Compound; Symmetry; Case; experiment; Functional; Remark; Result
hydroxylated monoclinic ZrO2(-111), with 4.5 bridging OH per nm²; -; "S atom (in SH; bonded to H, and to 2 Zr of the surface; accepting an H bond from O) of reacted H2S (split into SH (on Zr) and H (on O)), coverage 0.75 per nm²"; -; PBEsol ΔSCF on r2SCAN+rVV10 geometries; "its lab check passed, but had no case like this; other products may be lower"; S 2p3/2 core-electron binding energy (CEBE) from the adsorbate-free substrate's vacuum level on a scale anchored to one measured line 166.56 eV
reaction Ni(iPr-amd)* + H* → Ni* + HiPr-amd* on Ni/Si-terminated NiSi(111); -; HiPr-amd: N,N'-diisopropylacetamidine, iPr-amd: N,N'-diisopropylacetamidinate; -; optB88-vdW//rev-vdW-DF2; "the same calculation in rev-vdW-DF2 missed its lab check; no saddle was found on the path"; peak energy of the proposed reaction pathway with respect to the separately adsorbed reactants 1.95 eV
gaseous As2; -; name: diarsenic; -; CCSD(T)//ωB97X-D3(BJ); -; "ionisation energy (vertical) 9.82 eV; first adiabatic ionization energy 9.58 eV"
the product complex of the gas-phase ligand exchange NbF5 + SiH2Cl2 → NbClF4 + SiH2ClF; -; singlet; -; PBE0-D3(BJ)//ωB97X-D3(BJ); not checked against measurements; enthalpy relative to the separated reactants at 298 K -36.0 kJ mol⁻¹
F_O defect in a-In-Ga-Zn-O with a cation ratio of In:Ga:Zn = 4:2:3; -; Fermi level at E_c, μ referenced to ½E[F2] and ½E[O2]; -; HISS; "a learned potential made the glass; not checked against measurements"; formation energy spread (1σ) over sites at charge +1 0.34 eV
organosilicate glass (SiCOH) with CH3/Si = 1/3 (Si30C10O55H30 model); -; reaction Si-CH3 + HCl → Si-Cl + CH4 of one molecule with one Si-CH3 bond, attack at the Si of one SiO3C1 unit, 1.83 Å bond taken as typical, leaving C attached to 3 H and 1 Si at 109°, 111° and 112° to this bond; -; r2SCAN+rVV10; "not checked against measurements; the glass is a bond-switching model"; pre-reaction complex (PRC) formation energy from the free gas molecule and the empty glass host -0.25 eV
formation of the CO⁺/PtBr(CO)⁻ ion pair in electron collisions with free PtBr(CO)2 molecules; -; -; -; r2SCAN-D4//ωB97X-D3(BJ); not checked against measurements; thermochemical reaction threshold ΔE(0 K) 11.61 eV
an O vacancy holding one H in amorphous Ga-Zn oxide (Ga:Zn = 5:1); -; charge 0, with H bonded to Ga at 1.62 Å, Ga at 1.95 Å, and 2.70 Å from the nearest O; -; r²SCAN; a learned potential made the glass; H Bader charge -0.40 e
4-atom Ag nucleus on an Ir(111) substrate; -; unreacted adsorbed state; -; RPBE; the same calculation in r2SCAN+rVV10 missed its lab check; energy of the heaped or upright form less the flat-lying form 0.30 eV
fluorine substituting for oxygen in amorphous indium gallium oxide with In:Ga = 1:5; -; on a threefold O site with Ga neighbors at 1.84, 1.84 and 1.92 Å in the pristine host, Fermi energy at the conduction band edge, with respect to ½F2 and ½O2; -; HSE06 (relaxed in HSE06); "a learned potential made the glass; not checked against measurements; one site in one model"; "defect formation energy E^f[X^q] for q = +1 0.78 eV; defect formation energy E^f[X^q] for q = -1 1.10 eV"
wurtzite beryllium oxide; -; B–H complex (B_Be–H_i), charge -2, C1 symmetry, atom: the defect's H, with 1 B as neighbours; -; r²SCAN; -; "on-site IFC along the stiffest principal axis (rest of the lattice fixed) 31.3 eV/Å²; middle eigenvalue of the on-site force-constant matrix with all other atoms held fixed 6.00 eV/Å²; lowest eigenvalue of the single-atom Hessian (all other atoms frozen) 4.38 eV/Å²; harmonic zero-point energy difference (H minus D) 93 meV"
surface reaction CH3CHCH_ads → CH3CCH_ads + H_ads on single-crystal Mo(111); -; -; -; RPBE//rev-vdW-DF2; -; intrinsic activation energy of the surface step, from the adsorbed reactant 0.70 eV
TiAlN2; I41/amd; interstitial O diffusion, in its equilibrium configuration O kicks out a host N atom and occupies its site; -; r2SCAN+rVV10 on rescaled r2SCAN geometries; "not checked against measurements; by separate channels that join only at a higher energy"; "diffusion barrier in the (001) plane without zero-point correction 2.37 eV; diffusion barrier in the (001) plane with r2SCAN zero-point correction 2.36 eV"
a-In–Ga–Zn–O with cation ratio In:Ga:Zn = 2:1:1; -; "O atom (bonded to 1 In, 1 Ga and 1 Zn; 3.43 Å from the defect) at interstitial H (charge -1; as H on metal; nearest metals In at 1.7 Å, In at 2.1 Å, Zn at 2.5 Å, In at 3.2 Å and In at 3.4 Å)"; -; HSE06 on r2SCAN geometries; "such values missed their lab check; a learned potential made the glass; usually not the lowest form at this charge; includes a lasting rearrangement of the glass; the sign means little, as η is near 1"; NQCC C_Q for ¹⁷O 4.25 MHz
outward diffusion of O at the Al-terminated γ-TiAl(110) surface; -; indices of the four-atom cell, 1.5 O atoms/nm², from its most stable site 2.15 to 5 Å deep to that up to 2.15 Å deep; -; BEEF-vdW + harmonic transition-state theory on rescaled rev-vdW-DF2 geometries and vibrations; not checked against measurements; "rate constant at 200 °C expressed as log₁₀(k/s⁻¹) 1.0; rate constant at 300 °C expressed as log₁₀(k/s⁻¹) 3.1; rate constant at 400 °C expressed as log₁₀(k/s⁻¹) 4.6"
an isolated pair of neutral Cl and Ar atoms; -; lowest electronic state found, classical scattering by the repulsive part of the potential, by centre-of-mass energy; -; scalar-relativistic MP2; "not checked against measurements; less sure, as one determinant describes the pair poorly"; σ_m at 3000 eV 0.370 Å²
dissociation of adsorbed cyclo[CCCH2CH2CCCH2CH] into cyclo[CCCH2CH2CCCHCH]* and H* on Ru(0001); -; -; -; rev-vdW-DF2; -; "stretched C-H bond length in the TS geometry (bond breaking) 1.51 Å; ν‡ (magnitude of the imaginary frequency, fixed slab) 907 cm^-1; net Bader charge of the adsorbate at the transition state -1.18 e; ZPE difference between transition state and initial state -0.18 eV"
dissociation of an isolated MoOClBr molecule into MoOCl and Br⁻ upon capture of a free electron; -; -; -; r2SCAN-D4//ωB97X-D3(BJ); not checked against measurements; thermochemical reaction threshold ΔE(0 K) 0.54 eV
cubic diamond (carbon); -; N interstitial (N_i), charge 0, spin 1/2, about C2v symmetry, nucleus: C with 1 N at 1.38 Å and 3 C at 1.49 to 1.60 Å, 2.17 Å from the atom with the most spin, mean of 2 alike; -; DD-PBE0 on HSE06 geometries; -; "isotropic HFCC for ¹³C 58.9 MHz; b(¹³C) (where A∥ = a + 2b) 5.14 MHz; net unpaired spin inside the atomic Voronoi polyhedron 0.036 electrons"
star-C4 adsorbed on Rh(211); -; star-C4: three bare carbon atoms around a fourth; -; rev-vdW-DF2; -; "nearest surface Rh distance from adsorbate C 1.92 Å; r_max(C–C), adsorbate-internal bonds 1.49 Å"
alpha-alumina; -; H incorporated on the O sublattice (H_O), q = -1, H displaced from the lattice site on relaxation, similar to a vacancy–interstitial complex; -; r²SCAN; -; "d(H–Al) for the nearest Al atom among the neighbours of H and of its original site 1.61 Å; stretching constant k(H–Al) for the nearest Al among atoms neighboring H or its starting site 7.8 eV/Å²; distance r(H–Al) to the 2nd nearest of the Al atoms adjacent to H or to its site before relaxation 1.73 Å; spring constant for stretching between hydrogen and the 2nd closest aluminum atom adjacent to it or to its initial position 1.7 eV/Å²; H–O distance for the 2 nearest O atoms among the neighbors of H and of its initial site 2.07 Å; H–O stretching force constant for the 2 nearest O atoms among the neighbors of H and of its initial site 5.0 eV/Å²"
Re single atom on freestanding 1H-MoS2 (monolayer) with a 21.8° tilt grain boundary of 5-7 dislocation cores and S-S bonds; -; -; -; rev-vdW-DF2 on r2SCAN+rVV10 geometries; the same calculation in r2SCAN+rVV10 missed its lab check; energy of the most strongly bound site measured from the adatom state on the pristine sheet -6.24 eV
amorphous SiO2 film surface with an areal OH density of 4.1/nm²; -; "tricarbonyl(trimethylenemethane)ruthenium adsorbed on a full inhibitor layer of butyl(dimethylamino)dimethylsilane (bound by SiMe2(nBu)(NMe2) + H* → SiC6H15* + C2H7N; 2.1 per nm²), 1.45 nm² of surface per supercell"; -; HSE06-D3(BJ)//r2SCAN+rVV10; "not checked against measurements; one patch of a glass that a learned potential made; the slab has a lower form"; adsorption energy for molecular (undissociated) adsorption, negative if favourable -0.45 eV
8-formula-unit cell of brookite TiO2 with 1 Si substituted for Ti; -; at equilibrium lattice parameters; -; HSE06 on r2SCAN+rVV10 geometries; "the same calculation in r2SCAN+rVV10 missed its lab check; these methods wrongly put other TiO2 phases below rutile; the brookite cell's phonons weren't tested"; energy relative to rutile -40.8 meV per formula unit
fluorosilicate glass (SiOF) with 7% F (modelled as Si36F8O68); -; one Ne atom; -; rev-vdW-DF2 on r2SCAN+rVV10 geometries; "not checked against measurements; the glass is a bond-switching model; in some cells the top is approximate, as no saddle converged"; "median permeation barrier over 5 cells (highest point on the lowest-barrier path through the glass, relative to the free gas) 0.27 eV; migration barrier from the lowest-energy site to the highest saddle point on the most favorable path through the glass, median across 5 simulation cells 0.37 eV"
(2×1) Si0.5Ge0.5(100) with one chlorine atom chemisorbed on each atom of the surface dimers; -; etch step (*Ge)2(*SiCl)GeCl + H(g) → (*Ge)(*SiCl)GeHCl + *Ge• (H• breaking the Ge-Ge back bond), at a site with one Ge that starts bonded to Cl at 2.16, Ge at 2.44, Ge at 2.45 and Si at 2.47 Å, whose 2.45 Å bond breaks, 1.22 nm² cell; -; rev-vdW-DF2//r2SCAN+rVV10; "not checked against measurements; one random arrangement of the alloy"; "reaction energy ΔE_r (product relative to isolated reactants) -1.10 eV; E(product) − E(separated reactants) at the best site found -1.17 eV"
equilibrium in water between reactants [VO(O2)(OH)2]⁻ + H2O2 and products [VO(O2)2(H2O)]⁻ + H2O; -; ligand, in any protonation state: peroxide; -; ωB97M-V/SMD//B3LYP-D4 with 12 explicit outer waters plus a DLPNO-CCSD(T) correction found without them; "not checked against measurements, and ωB97M-V/SMD's mean absolute error on binding constants is 1.8 log units; a large T1 diagnostic"; log K at 25 °C 12.3
AlN(10-10), with one OH on each top Al and one H on each top N, after replacing 4.3 OH per nm² by Cl; -; 0.93 nm² cell; -; rev-vdW-DF2//r2SCAN+rVV10; the starting surface has a lower form; surface-modification-induced change in vacuum level relative to the electrostatic potential at the slab center 1.09 eV
shorted FeCAP made of (001)-oriented Pca21 Hf0.5Zr0.5O2 and W(110) electrodes; -; bcc tungsten constrained to the film's in-plane cell, ordered alloy 8 cationic layers thick, one domain, sharp interfaces, 1/2 surplus fluorine per outer-layer cation on the top-electrode side, polarization defined against cubic fluorite and pointing away from that side; -; RPBE on r2SCAN+rVV10 geometries; "not checked against measurements; includes any change in the interface's reconstruction"; energy change from the stoichiometric interface (relative to F2 at 0 K, uncorrected) -3.31 eV per F added
NbC (niobium carbide); Fm-3m; (110) slab, slab with a stepped cut, 15.8 Å thick, in-plane periodicity 4.48 Å by 6.34 Å; NbC (Fm-3m): work function = 3.8 eV; r²SCAN; "may depend on the slab's thickness; r2SCAN probably overstates the clean faces' magnetism"; workfunction 3.64 eV
removal of a neutral NH2 fragment from Ge(NH2)3⁺ in vacuum to leave Ge(NH2)2⁺; -; -; -; ωB97M-V//ωB97X-D3(BJ); not checked against measurements; energy change on dissociation at 0 K 4.05 eV
H abstraction from adsorbed SiH3OC(CH3)(CHC(CH3)(O)), giving SiH2OC(CH3)(CHC(CH3)(O))* + H*, on Co(0001); -; -; -; harmonic transition-state theory on r2SCAN+rVV10//rev-vdW-DF2; "the same calculation in rev-vdW-DF2 missed its lab check on barriers; the path may rise further; it probably has a faster way to split; only an estimate, as no saddle converged; further bonds break past the saddle"; "log₁₀(k_−1/s⁻¹), reverse step, per site with θ = 1 for each reacting adsorbate, T = 300 °C -9.6; log10 of the reaction probability per gas-surface collision at 300 °C 0.0"